Computed values

According to HSE, interstitial O near the interface of orthorhombic HfO2(100) on amorphous SiO2 (1.2 Å into the amorphous SiO2 from interface 1, bonded to 2 O at charge +2, bonded to 1 Hf + 1 Si at charge -2) (remark: one site in one model; includes a wider rearrangement of the stack; the defect moves or rebonds away from this site; its depth differs with its charge; this method missed its lab check; includes rebonding) has a Franck–Condon level for the +1 → 0 charge change, measured up from the VBM of orthorhombic HfO2 of 5.56 eV, a structural relaxation energy after vertical charging, q = +1 to q = 0 of 3.77 eV and a configuration-coordinate difference ΔQ between the +1 and 0 charge states of 16.6 amu^½ Å.